According to r2SCAN+rVV10//rev-vdW-DF2, the fragmentation of adsorbed SiH₄ into adsorbed SiH₃ and one hydrogen adatom on the Si-terminated (112) face of tetragonal WSi₂ with silicon predeposited at an areal density of 7.2 atoms/nm² (1.24 nm² cell) (remark: the same calculation in rev-vdW-DF2 missed its lab check on clean surfaces' barriers; the surface itself rearranges; an adsorbed state may be short-lived) has a reverse activation barrier from the separately adsorbed products of 1.80 eV.
According to RPBE//rev-vdW-DF2, the decomposition of SiH₃Cl* to SiH₂Cl* + H* over silicon-terminated NbSi₂(10-12) with preadsorbed bromine (6.5 atoms/nm²) (1.53 nm² cell) (remark: the surface itself rearranges; the layer rearranges into a higher form than its reference, and a lower one may exist; getting through the layer probably has a higher barrier) has a reverse activation barrier from the separately adsorbed products of 0.71 eV and an E_a,app (from the gas-phase reactant) of 1.59 eV.
At the optB88-vdW//rev-vdW-DF2 level, the surface reaction N₂H₄(ads) + I(ads) → NH₂NH(ads) + HI(ads) on Mo(110) bearing 5.3 preadsorbed I per nm² (1.12 nm² cell) (remark: the same calculation in rev-vdW-DF2 missed its lab check on clean surfaces' barriers; the barrier may be too high, as the path starts above the reactants' lowest state) shows a reverse activation barrier from the separately adsorbed products of 0.88 eV and a change in transition-state energy from the clean surface, with both energies relative to the gas of 0.97 eV.
According to RPBE//rev-vdW-DF2, the reaction Si₃H₈* → SiH₃SiH₂* + SiH₃* on Si-terminated CoSi₂(111) precovered with 3.6 CO per nm² (1.12 nm² cell) (remark: an adsorbed state may be short-lived) has a reverse activation barrier from the separately adsorbed products of 1.76 eV.
At the r2SCAN+rVV10//rev-vdW-DF2 level, the dissociation of adsorbed Si₂H₆ into SiH₃SiH₂* and H* on Ir(211) bearing 1.6 hexafluoroacetylacetonate per nm² (1.82 nm² cell, hfac: hexafluoroacetylacetonate) (remark: the same calculation in rev-vdW-DF2 missed its lab check on clean surfaces' barriers; a bond is so stretched that an adsorbate may be little more than its pieces) shows a reverse activation barrier from the separately adsorbed products of 3.05 eV.
At the RPBE//rev-vdW-DF2 level, SiH₃CH₃* ⟶ CH₃* + SiH₃* on Ru/Si-terminated RuSi(110) with the CsCl structure and an Si areal density of 14.4 per nm² (0.97 nm² cell) (remark: the surface itself rearranges; the layer rearranges into a higher form than its reference, and a lower one may exist) shows a reverse activation barrier from the separately adsorbed products of 2.71 eV.
According to optB88-vdW//rev-vdW-DF2, BH₃* dissociation to BH₂* + H* on F/Ru(0001) with 11.8 F atoms/nm² (1.02 nm² cell) (remark: the same calculation in rev-vdW-DF2 missed its lab check on clean surfaces' barriers; the barrier may be too high, as the path starts above the reactants' lowest state) has a reverse activation barrier from the separately adsorbed products of 0.84 eV.
According to RPBE//rev-vdW-DF2, the formation of SiHCl₂* and H* from SiH₂Cl₂* on the Ni/Si-terminated NiSi(111) slab with CH₂CHCH₂ preadsorbed at a surface density of 1.7 nm⁻² (1.16 nm² cell) (remark: the saddle is mainly another motion than the bond's breaking) has a reverse activation barrier from the separately adsorbed products of 1.49 eV, an E_a,app (from the gas-phase reactant) of 0.54 eV and a change in transition-state energy from the clean surface, with both energies relative to the gas of 0.06 eV.
According to rev-vdW-DF2, the reaction CuCl* → Cu* + Cl* on Al-terminated θ-CuAl₂(001) precovered with 5.5 Cu per nm² (1.46 nm² cell) (remark: this method missed its lab check on clean surfaces' barriers; the surface itself rearranges; an adsorbed state may be short-lived; the layer has a lower arrangement that the search missed; the layer rearranges into a lower form than its reference; a lower path, on which other bonds change too, may exist) has a reverse activation barrier from the separately adsorbed products of 0.66 eV.
At the optB88-vdW//rev-vdW-DF2 level, SiH₂Cl₂(ads) → SiH₂Cl(ads) + Cl(ads) on Me-amd-precovered (3.2 nm⁻²) Co/Si-terminated CoSi(100) (1.56 nm² cell, Me-amd: N,N'-dimethylacetamidinate) (remark: the same calculation in rev-vdW-DF2 missed its lab check on clean surfaces' barriers; the layer rearranges into a lower form than its reference; the layer has a lower arrangement that the search missed) shows a reverse activation barrier from the separately adsorbed products of 1.30 eV.
According to RPBE//rev-vdW-DF2, the reaction Si₃H₈* → SiH₃SiH₂* + SiH₃* on Si-terminated TaSi₂(10-12) precovered with 3.9 N(CH₃)₂ per nm² (1.53 nm² cell) (remark: the surface itself rearranges; an adsorbed state may be short-lived; the layer rearranges into a higher form than its reference, and a lower one may exist; only an estimate, as no saddle converged) has a reverse activation barrier from the separately adsorbed products of 2.19 eV.
At the rev-vdW-DF2 level, the decomposition of SiHCl₃* to SiHCl₂* + Cl* over silicon-terminated Mo₃Si(110) with preadsorbed bromine (7.4 atoms/nm²) (1.35 nm² cell) (remark: this method missed its lab check on clean surfaces' barriers; an adsorbed state may be short-lived; the barrier may be too high, as the path starts above the reactants' lowest state; the layer rearranges into a higher form than its reference, and a lower one may exist; a lower path may have been missed) shows a reverse activation barrier from the separately adsorbed products of 0.52 eV.
At the optB88-vdW//rev-vdW-DF2 level, the reaction H2O* + O* → 2 OH* on Al/Rh-terminated RhAl(110) precovered with 6.9 Al(CH3) per nm² (1.01 nm² cell) (remark: the same calculation in rev-vdW-DF2 missed its lab check on clean surfaces' barriers; the surface itself rearranges; the layer rearranges into a higher form than its reference, and a lower one may exist; an adsorbed state may be short-lived) shows a reverse activation barrier from the separately adsorbed products of 1.27 eV.
At the RPBE//rev-vdW-DF2 level, the reaction HCl* → Cl* + H* on Al/Co-terminated CoAl(110) precovered with 7.7 Cl per nm² (0.91 nm² cell) (remark: the saddle is mainly another motion than the bond's breaking) shows a reverse activation barrier from the separately adsorbed products of 1.30 eV.
At the RPBE//rev-vdW-DF2 level, the reaction SiH3CH3* → SiH2CH3* + H* on Si-terminated PtSi(011) (axes b < a < c) precovered with 3.8 CH2CHCH2 per nm² (1.58 nm² cell) shows a reverse activation barrier from the separately adsorbed products of 1.93 eV, an E_a,app (from the gas-phase reactant) of 1.65 eV and a change in transition-state energy from the clean surface, with both energies relative to the gas of 1.06 eV.
According to RPBE//rev-vdW-DF2, the reaction H2* → 2 H* on Al-terminated RuAl(100) precovered with 7.4 CH3 per nm² (1.07 nm² cell) has a reverse activation barrier from the separately adsorbed products of 1.67 eV, an E_a,app (from the gas-phase reactant) of 1.26 eV and a change in transition-state energy from the clean surface, with both energies relative to the gas of 0.27 eV.
According to optB88-vdW//rev-vdW-DF2, the elementary step SiHCl₃(ads) → SiCl₃(ads) + H(ads) on PF₃-precovered (2.9 nm⁻²) δ-Ni₂Si(100) with Ni termination, indexed in the b < a < c setting (1.05 nm² cell) (remark: the same calculation in rev-vdW-DF2 missed its lab check on clean surfaces' barriers; the layer rearranges into a higher form than its reference, and a lower one may exist) has a reverse activation barrier from the separately adsorbed products of 0.54 eV, an E_a,app (from the gas-phase reactant) of -1.26 eV and a change in transition-state energy from the clean surface, with both energies relative to the gas of 0.22 eV.
According to rev-vdW-DF2, the reaction SiH2Cl2* → SiH2Cl* + Cl* on Si-terminated C54-TiSi2(111) precovered with 10.3 CH3 per nm² (1.36 nm² cell) (remark: this method missed its lab check on clean surfaces' barriers; the surface itself rearranges; the layer rearranges into a higher form than its reference, and a lower one may exist; an adsorbed state may be short-lived; the layer has a lower arrangement that the search missed; the layer rearranges into a lower form than its reference; may include a further rebuilding of the surface; the barrier may be too low, as DFT didn't follow the whole path) has a reverse activation barrier from the separately adsorbed products of 1.37 eV.
At the optB88-vdW//rev-vdW-DF2 level, HI* → H* + I* on Al-terminated Al₃Ta(110) with 6.5 I/nm² preadsorbed (1.4 nm² cell) (remark: the same calculation in rev-vdW-DF2 missed its lab check on clean surfaces' barriers; the surface itself rearranges; the layer rearranges into a lower form than its reference; the layer rearranges into a higher form than its reference, and a lower one may exist; an adsorbed state may be short-lived; the layer has a lower arrangement that the search missed; the products may have a lower form, or attract) shows a reverse activation barrier from the separately adsorbed products of 0.96 eV.